We ran rev-vdW-DF2 on solid Al(acac)3 (molecular crystal, space group P21/c, 4 formula units per primitive cell) (remark: this method missed its lab check on differences between like compounds; melting and decomposition are ignored; this method overstates metal-organics' vapor pressures, on average over tenfold; this functional's sublimation energies depend on the pseudopotentials) and found that its log10 VP (Pa, 25 °C) is -4.1, its log10 VP (Pa, 75 °C) is -0.6, its log10 VP (Pa, 125 °C) is 1.9 and its log10 VP (Pa, 175 °C) is 3.8.
We ran rev-vdW-DF2 on solid Pt(C9H5F5NO)2 (C9H5F5NO has SMILES [O-]C(=Cc1ccccn1)C(F)(F)C(F)(F)F) (molecular solid, space group: P21/c, formula units per primitive cell: 2, packing: hypothetical, from the Pd analog) (remark: this method missed its lab check on differences between like compounds; melting and decomposition are ignored; this method overstates metal-organics' vapor pressures, on average over tenfold; this functional's sublimation energies depend on the pseudopotentials) and found that its log10 VP (Pa, 25 °C) is -7.4, its log10 VP (Pa, 150 °C) is 0.4, its log10 VP (Pa, 200 °C) is 2.4, its log10 VP (Pa, 250 °C) is 3.9 and its sublimation temperature at 1 Torr vapor pressure is 467 K.
We ran PBE0-D4//rev-vdW-DF2 on solid chromium acetylacetonate (Cr(acac)3) (molecular crystal in the P21/c structure, primitive cell of 4 formula units) (remark: the same calculation in rev-vdW-DF2 missed its lab check on differences between like compounds; melting and decomposition are ignored; this method overstates metal-organics' vapor pressures, on average over tenfold) and found that its log10 VP (Pa, 100 °C) is 2.0, its log10 VP (Pa, 150 °C) is 4.0 and its log10 VP (Pa, 200 °C) is 5.6.
We ran r²SCAN+rVV10//rev-vdW-DF2 on solid Sn2(OiPr)2Cl2 (molecular crystal in the P21/c structure, primitive cell of 2 formula units) (remark: the same calculation in rev-vdW-DF2 missed its lab check on differences between like compounds; melting and decomposition are ignored; the molecule's bonding changes as it leaves the crystal) and found that its log10 VP (Pa, 125 °C) is 0.1.
We ran PBE0-D4//rev-vdW-DF2 on solid Cr(C12H18)(CO)3 (C12H18 has SMILES Cc1c(C)c(C)c(C)c(C)c1C) (molecular crystal, space group Pbca, Z = 8) (remark: the same calculation in rev-vdW-DF2 missed its lab check on differences between like compounds; melting and decomposition are ignored; this method overstates metal-organics' vapor pressures, on average over tenfold) and found that its log10 VP (Pa, 25 °C) is -1.9, its log10 VP (Pa, 125 °C) is 2.6, its log10 VP (Pa, 175 °C) is 4.1, its log10 VP (Pa, 225 °C) is 5.3 and its sublimation temperature at 1 Torr vapor pressure is 383 K.
When solid Mn2(C8H6)(CO)6 (C8H6 has SMILES C1=CC2=CC=CC2=C1) (molecular solid, space group: P-1, formula units per primitive cell: 1) is calculated with r²SCAN-D4//rev-vdW-DF2 (remark: the same calculation in rev-vdW-DF2 missed its lab check on differences between like compounds; melting and decomposition are ignored; this method overstates metal-organics' vapor pressures, on average over tenfold), the log10 VP (Pa, 25 °C) is -2.0, the log10 VP (Pa, 75 °C) is 0.8, the log10 VP (Pa, 125 °C) is 2.9, the log10 VP (Pa, 175 °C) is 4.5 and the sublimation temperature at 1 Torr vapor pressure is 378 K.
We ran r²SCAN-D4//rev-vdW-DF2 on solid Ti(C9H27Si4)(NMe2)3 (C9H27Si4 has SMILES C[Si](C)(C)[Si-]([Si](C)(C)C)[Si](C)(C)C) (molecular solid, space group: R3c, formula units per primitive cell: 2, packing: hypothetical, from the Hf analog) (remark: the same calculation in rev-vdW-DF2 missed its lab check on differences between like compounds; melting and decomposition are ignored; this method overstates metal-organics' vapor pressures, on average over tenfold) and found that its log10 VP (Pa, 25 °C) is -3.1, its log10 VP (Pa, 150 °C) is 2.9, its log10 VP (Pa, 200 °C) is 4.4, its log10 VP (Pa, 250 °C) is 5.6 and its sublimation temperature at 1 Torr vapor pressure is 401 K.